Co$_6$MoTa (space group Amm2) was studied in MACE-MPA-0 (machine-learned potential), where its volume equals 11.9 Å³/atom.
A neutral Co vacancy in HfCoNiSi2 (space group I-4m2) (25-atom cell) was studied in DFT-PBEsol, where its mean outward shift of the defect site's first shell of neighbours equals -0.185 Å and its largest shift of a host atom equals 0.186 Å.
Within DFT (LDA), V$_{Cd}^{0}$ (site 4 of 7) in Cd$_7$S$_5$Se$_2$ (space group R3m) (calculated in a cell of 42 atoms) is found to have a net spin moment of the cell of 0.001 μB and a largest spin moment on one atom of 0.000 μB.
zirconium titanate (space group P2$_1$/m) was studied in DFT-PBE, where its volume equals 11.2 Å³/atom.
Within PET-OMat-S (machine-learned potential), the IrNiSi$_2$ (010) surface (space group Pmc2$_1$) (film 17.9 angstroms in thickness) is found to have a surface energy of 2.56 J/m2.
Within AM05, SbScSe$_2$Te (space group R3m) (remark: doubtful: it includes the strain energy of another functional's geometry) is found to have a formation energy of -0.89 eV/atom.
Within DFT (LDA), Ge3Si3P4As2 (space group Cm) (remark: doubtful: it includes the strain energy of another functional's geometry) is found to have a formation energy of -0.05 eV/atom.
Within DFT (LDA), the zinc-blende GeSi (110) surface (slab thickness 9.9 Å, H-passivated) is found to have an electron affinity of 3.24 eV.